Simulation summary

r2SCAN predicts that the (01-12) surface of Ba3W2O9 (R-3c) has a surface energy σ of 0.45 J/m2.
r2SCAN gives interstitial fluorine in gamma-Ca2SiO4 (remark: may include the filling of a band) a single-atom fluorine binding energy in the host of 1.33 eV.
r2SCAN gives the AgLi2F4 (10-2) surface (No. 14) a surface energy σ of 0.31 J/m2.
HSE06 predicts that Mg4TeSe2S (Pmn21) has a computed bandgap energy of 3.60 eV.
r²SCAN+U predicts that MoTl2F5 (No. 62) has an average surface energy γ_avg of the Wulff particle of 0.29 J/m2, a fraction of the Wulff shape covered by the predominant {hkl} family of 31 %, a flatness of the Wulff polyhedron of 1.187, an elongation of the equilibrium crystal shape of 1.47, a Wadell sphericity of the Wulff polyhedron of 0.90 and an E_f of a 5 nm nanoparticle of -2.361 eV per atom.
r2SCAN gives the Rh3LuB (310) surface (No. 221) a workfunction of 4.28 eV.
r2SCAN gives RhSrAs (No. 198) a G of 20 GPa and an elastic modulus (E) of 56 GPa.
r2SCAN gives the Ti3CdN2 (10-10) surface (No. 194) a workfunction of 3.71 eV.
r²SCAN+rVV10 gives CdAsP (I212121) a magnetization M of 0.00 μB/atom.
r2SCAN gives CaSeO3 (No. 14) a G of 36 GPa and an elastic modulus (E) of 91 GPa.
HSE06 predicts that LiNiVO4 (P4322) has a mean atomic volume of 9.8 Å3/atom.
r2SCAN predicts that MoWNb (No. 42) has a density ρ of 12.58 g/cc, a formation energy with respect to competing phases of 47 meV per atom, an atomization energy per atom of 6.73 eV per atom and a total density of states (TDOS) at EF of 0.48 per eV per atom.
r2SCAN predicts that Ga3Sc10Sb3 (No. 38) has a mean atomic volume of 21.9 Å3/atom.
r²SCAN+U gives V25O32 (No. 1) a density ρ of 4.98 g/cc and a formation energy with respect to competing phases of 11 meV per atom.
r2SCAN predicts that the MoN2 (311) surface (No. 227) has a surface energy σ of 0.78 J/m2.
PBEsol gives AlSc3C4 (No. 71) a G of 134 GPa and an elastic modulus (E) of 320 GPa.
r2SCAN gives ZrPbF6 (No. 12) a density ρ of 6.18 g/cc, a formation energy with respect to competing phases of -11 meV per atom and an atomization energy per atom of 5.25 eV per atom. As measured, ZrPbF6 (Cmme) has a density of 5.9 g/cm³.
r²SCAN+rVV10 predicts that the BaRb4I6 (10-11) surface (No. 167) has a surface energy σ of 0.21 J/m2.
r2SCAN gives the C14 Ni3Ti2Si (0001) surface a meta-GGA (r2SCAN) adsorption energy for *O of -1.513 eV.
r²SCAN+rVV10 gives the hexagonal close-packed Mg (20-21) surface a surface energy σ of 0.81 J/m2. Measurements on Mg (P63/mmc) find a mean surface energy of 0.79 J/m².
an optimally tuned hybrid (PBE-based) gives Ga2SiTe (I-42d) a tuned short-range Hartree–Fock exchange fraction of 23.2 % and a spread of the Wannier function used for tuning of 2.76 Å².
r2SCAN predicts that Ca3Mg2Ni13 (R-3m) has a γ (most stable face and termination) of 0.80 J/m2 and a work function Φ for the most stable facet and termination of 2.76 eV.
r2SCAN predicts that Ga5CuTi4 (No. 123) has a G of 71 GPa and an elastic modulus (E) of 180 GPa.
r²SCAN+rVV10 gives the Tb3Se2 (01-18) surface (No. 166) a surface energy σ of 1.01 J/m2.